Formula, Space group, System, Functional, Remark, Result
NbWS4, R3m, "niobium-site antimony, 1 in every 4 substituted", GFN1-xTB (tight binding), -, DOS near EF (about ±0.4 eV) 0.371 states/eV per atom
AuAg3, P-6m2, "gold-site platinum, 25% Pt doping", WC, doubtful, DOS near EF (about ±0.4 eV) 0.310 states/eV per atom
NbW3Se8, Pmm2, "neutral selenium on the tungsten site (site 1 of 3), 24-atom simulation cell", r2SCAN+rVV10, -, DOS near EF (about ±0.4 eV) 0.408 states/eV per atom
Cr2AgTe4, I41/amd, "silver-site bismuth, 1 in every 4 substituted", GGA-PBEsol, doubtful, DOS near EF (about ±0.4 eV) 0.294 states/eV per atom; near-EF spin polarization 46.91 %
Na3W5, R32, -, r²SCAN, -, DOS near EF (about ±0.4 eV) 0.841 states/eV per atom
zinc-blende tantalum carbide, -, -, GGA-PBEsol, -, DOS near EF (about ±0.4 eV) 0.375 states/eV per atom
MgAl2, P-3m1, -, revPBE, -, DOS near EF (about ±0.4 eV) 0.424 states/eV per atom
RbFe2Bi2, I4/mmm, "bismuth-site antimony, 25% Sb doping", GGA-PBEsol, -, DOS near EF (about ±0.4 eV) 0.533 states/eV per atom; near-EF spin polarization -0.03 %; cell spin magnetic moment 8.832 μ_B; largest on-site spin moment 2.216 μ_B